First-principles data

| Compound | Space group | Case | Theory | Result | measured |
|---|---|---|---|---|---|
| InNi2Th2 | No. 127 | (201) facet, without spin polarization | r2SCAN+rVV10 | surface energy 1.46 J/m2 | - |
| Ni3Si | No. 139 | - | r2SCAN meta-GGA | density 8.12 g/cm³; cohesive energy 5.05 eV/atom; states at Fermi level 0.502 per eV per atom | Ni3Si (Pm-3m): density 7.91 g/cm³ (X-ray) |
| C in Al26Ga18B4N48 | - | - | HSE (32% exact exchange) | energy over the unstrained binaries 161 meV per cation | - |
| GaNi2Ca | No. 225 | - | r2SCAN meta-GGA | density 6.27 g/cm³; energy above competing phases 299 meV/atom; cohesive energy 3.64 eV/atom; states at Fermi level 0.71 per eV per atom | - |